Simulation summary

## WV3SeTe7 (R3m), neutral Se-on-Te antisite (site 7 of 7), 36-atom cell
PBEsol results
DOS near E_F (about ±0.4 eV): 0.442 states/eV per atom
spin polarisation near the Fermi level: -16.38 %
net spin magnetic moment per cell: 8.26 μ_B
maximum atom-resolved spin moment: 1.260 μ_B

## CaRuCuSi₂, (100)-oriented film, about 8 Å thick
MGGAC results
work function: 3.98 eV

## tetragonal Ag₂CuSnTe₄ (I4̄2m, No. 121), (100) face, 6.1 Å film
HSE06 results
theoretical band gap: 0.00 eV

## IrIn (C2/m), (100) surface, 6.5 Å film
PBEsol results
remark: doubtful: the cells may differ in a second way, such as a distortion that only some of them made, so their differences needn't come from the stated change
⟨d_NN⟩: 2.586 Å
distance between the top and bottom atomic planes of the slab: 5.440 Å
smallest interatomic separation: 2.481 Å

## MgRu2Ge2 (I4/mmm)
MS-B86bl results
remark: doubtful: it includes the strain energy of another functional's geometry
ΔH_f: -0.27 eV atom⁻¹

## tetragonal Pt₅Zn (P4/mmm, No. 123), (110) face, 9.7 Å film
PBEsol results
work function: 5.56 eV

## tetragonal Hf₃Mn₂Pd (P4/mmm, No. 123), (110) face, 9.0 Å film
r2SCAN results
surface energy γ: 1.73 J m⁻²

## monoclinic PtPdIn (C2/m, No. 12)
PBEsol results
DOS near E_F (about ±0.4 eV): 0.371 states/eV per atom